First-principles data

r2SCAN+rVV10 predicts that C11H10N2O2 [P2_1] has a number of 2p electrons per carbon atom in filled states of 2.7, a VBM-referenced center of mass of the occupied C 2p partial DOS of -4.59 eV, a number of 1s electrons per hydrogen atom in filled states of 0.7, a VBM-referenced center of mass of the occupied H 1s partial DOS of -5.51 eV, a number of 2p electrons per oxygen atom in filled states of 4.7 and a VBM-referenced center of mass of the occupied O 2p partial DOS of -2.96 eV.
r²SCAN gives Co4Ge7Ti4 [I4/mmm] a number of 3d electrons per titanium atom in filled states of 3.0, an occupied Ti 3d band center relative to the Fermi level of -2.04 eV, a number of 3d electrons per cobalt atom in filled states of 8.0, an occupied Co 3d band center relative to the Fermi level of -2.00 eV, a number of 4s electrons per germanium atom in filled states of 1.4 and an occupied Ge 4s band center relative to the Fermi level of -9.41 eV.
r²SCAN predicts that GaHf4Pt [P4/mcc] has a number of 5d electrons per hafnium atom in filled states of 3.0, an occupied Hf 5d band center relative to the Fermi level of -1.60 eV, a number of 5d electrons per platinum atom in filled states of 8.8, an occupied Pt 5d band center relative to the Fermi level of -4.41 eV, a number of 4s electrons per gallium atom in filled states of 1.0 and an occupied Ga 4s band center relative to the Fermi level of -6.69 eV.
r²SCAN gives AuCa6RhSr2 [Fm-3m] a number of 4d electrons per rhodium atom in filled states of 9.2, an occupied Rh 4d band center relative to the Fermi level of -1.99 eV, a number of 5d electrons per gold atom in filled states of 9.9 and an occupied Au 5d band center relative to the Fermi level of -4.93 eV.
r²SCAN gives B2 AlPd a number of 4d electrons per palladium atom in filled states of 9.4, an occupied Pd 4d band center relative to the Fermi level of -4.14 eV, a number of 3p electrons per aluminum atom in filled states of 2.2 and an occupied Al 3p band center relative to the Fermi level of -4.34 eV.
r2SCAN+rVV10 predicts that ordered CdSn0.5Si0.5As2 [I-4] has a number of 4s electrons per arsenic atom in filled states of 1.7, a VBM-referenced center of mass of the occupied As 4s partial DOS of -10.77 eV, a number of 4p electrons per arsenic atom in filled states of 4.0 and a VBM-referenced center of mass of the occupied As 4p partial DOS of -2.63 eV.
r2SCAN+rVV10 predicts that Ag2HgS2Se2Sn [Fmm2] has a number of 5p electrons per tin atom in filled states of 2.0, a number of 4p electrons per selenium atom in filled states of 4.7, an occupied Se 4p band center relative to the Fermi level of -2.90 eV, a number of 3p electrons per sulfur atom in filled states of 4.8 and an occupied S 3p band center relative to the Fermi level of -3.35 eV.
r²SCAN gives AgLa3Mg2 [P4/mmm] a number of 5d electrons per lanthanum atom in filled states of 2.6, an occupied La 5d band center relative to the Fermi level of -1.22 eV, a number of 4f electrons per lanthanum atom in filled states of 0.1, an occupied La 4f band center relative to the Fermi level of -0.81 eV, a number of 4d electrons per silver atom in filled states of 9.7 and an occupied Ag 4d band center relative to the Fermi level of -5.00 eV.